Calculated properties

ordered Cd0.6Zn0.4O (I4/mmm) by GGA-PBEsol (remark: doubtful) => density of electronic states g(E) within roughly 0.2 eV on either side of the Fermi level 0.033 states/eV per atom